First-principles data

a-Zr$_{24.1}$Sr$_{6.6}$Al$_{5.8}$O$_{63.5}$
functional: r²SCAN with HSE06's shift
remark: a learned potential made the glass
theoretical E$_{Tauc}$: 5.22 eV
RI at 633 nm: 2.022

a-Si$_{26.1}$Zr$_{8.7}$O$_{56}$N$_{9.1}$
functional: r²SCAN with HSE06's shift
remark: a learned potential made the glass
theoretical E$_{Tauc}$: 4.50 eV
RI at 633 nm: 1.721

amorphous Sb21Si18S61
functional: r²SCAN with HSE06's shift
remark: a learned potential made the glass; this method failed a lab check: Tauc gap, between like materials
theoretical E$_{Tauc}$: 2.01 eV

a-Al$_{25.1}$Si$_{10.1}$Zr$_{2.3}$O$_{62.5}$
functional: r²SCAN with HSE06's shift
remark: a learned potential made the glass
theoretical E$_{Tauc}$: 5.89 eV
RI at 633 nm: 1.649

a-Nb$_{16.2}$Bi$_{8.3}$La$_{5.2}$Zn$_{4.8}$O$_{65.5}$
functional: r²SCAN with HSE06's shift
remark: a learned potential made the glass
theoretical E$_{Tauc}$: 3.98 eV
RI at 633 nm: 2.236

a-Al$_{23.9}$Si$_9$Hf$_{4.5}$O$_{62.7}$
functional: r²SCAN with HSE06's shift
remark: a learned potential made the glass
theoretical E$_{Tauc}$: 6.12 eV
RI at 633 nm: 1.695

amorphous As48In17Se35
functional: r²SCAN with HSE06's shift
remark: a learned potential made the glass; this method failed a lab check: Tauc gap, between like materials
theoretical E$_{Tauc}$: 1.00 eV

a-Hf$_{11.8}$La$_{10}$Nb$_{7.9}$Sr$_{6.1}$O$_{64.3}$
functional: r²SCAN with HSE06's shift
remark: a learned potential made the glass
theoretical E$_{Tauc}$: 4.80 eV
RI at 633 nm: 2.047

amorphous germanium-antimony-tellurium-selenium (18 at.% Ge, 5 at.% Sb, 50 at.% Te and 27 at.% Se)
functional: r²SCAN with HSE06's shift
remark: a learned potential made the glass; this method failed a lab check: Tauc gap, between like materials
theoretical E$_{Tauc}$: 0.916 eV

amorphous germanium-tellurium-sulfur (31 at.% Ge, 15 at.% Te and 54 at.% S)
functional: r²SCAN with HSE06's shift
remark: a learned potential made the glass; this method failed a lab check: Tauc gap, between like materials
theoretical E$_{Tauc}$: 1.58 eV

a-Hf$_{20.2}$Sc$_{5.8}$Zr$_{5.1}$Si$_{3.1}$O$_{65.7}$
functional: r²SCAN with HSE06's shift
remark: a learned potential made the glass
theoretical E$_{Tauc}$: 5.51 eV
RI at 633 nm: 2.045

a-Si$_{26.6}$Al$_{13.1}$O$_{35}$N$_{25.3}$
functional: r²SCAN with HSE06's shift
remark: a learned potential made the glass
theoretical E$_{Tauc}$: 5.06 eV
RI at 633 nm: 1.768

amorphous germanium-antimony-tellurium (32 at.% Ge, 33 at.% Sb and 35 at.% Te)
functional: r²SCAN with HSE06's shift
remark: a learned potential made the glass; this method failed a lab check: Tauc gap, between like materials
theoretical E$_{Tauc}$: 0.317 eV

a-Si$_{21.1}$P$_7$Zn$_3$Y$_{2.3}$O$_{66.4}$
functional: r²SCAN with HSE06's shift
remark: a learned potential made the glass
theoretical E$_{Tauc}$: 6.59 eV
RI at 633 nm: 1.525

a-Ta$_{20.2}$Al$_{8.8}$Ba$_{3.6}$O$_{67.4}$
functional: r²SCAN with HSE06's shift
remark: a learned potential made the glass
theoretical E$_{Tauc}$: 4.90 eV
RI at 633 nm: 1.934

a-Hf$_{30.8}$Sc$_3$O$_{66.2}$
functional: r²SCAN with HSE06's shift
remark: a learned potential made the glass
theoretical E$_{Tauc}$: 5.52 eV
RI at 633 nm: 2.091

a-Ti$_{19.8}$La$_{16.2}$O$_{64}$
functional: r²SCAN with HSE06's shift
remark: a learned potential made the glass
theoretical E$_{Tauc}$: 4.45 eV
RI at 633 nm: 2.187

a-Hf$_{34.9}$Mg$_{5.2}$O$_{30}$N$_{30}$
functional: r²SCAN with HSE06's shift
remark: a learned potential made the glass
theoretical E$_{Tauc}$: 3.36 eV
RI at 633 nm: 2.406

amorphous (Hf0.69Si0.31)O2
functional: r²SCAN with HSE06's shift
remark: a learned potential made the glass
theoretical E$_{Tauc}$: 5.76 eV
RI at 633 nm: 1.913

amorphous hafnia
functional: r²SCAN with HSE06's shift
remark: a learned potential made the glass
theoretical E$_{Tauc}$: 5.35 eV
RI at 633 nm: 2.107

a-Si$_{21.5}$Ba$_{13}$B$_{3.8}$O$_{61.7}$
functional: r²SCAN with HSE06's shift
remark: a learned potential made the glass
theoretical E$_{Tauc}$: 6.10 eV
RI at 633 nm: 1.615

a-Hf$_{17.7}$Ta$_{13.4}$O$_{68.9}$
functional: r²SCAN with HSE06's shift
remark: a learned potential made the glass
theoretical E$_{Tauc}$: 5.01 eV
RI at 633 nm: 2.069

amorphous gallium-germanium-tellurium-selenium (6 at.% Ga, 11 at.% Ge, 66 at.% Te and 17 at.% Se)
functional: r²SCAN with HSE06's shift
remark: a learned potential made the glass; this method failed a lab check: Tauc gap, between like materials
theoretical E$_{Tauc}$: 0.745 eV

a-GeAsSe$_2$
functional: r²SCAN with HSE06's shift
remark: a learned potential made the glass; this method failed a lab check: Tauc gap, between like materials
theoretical E$_{Tauc}$: 1.20 eV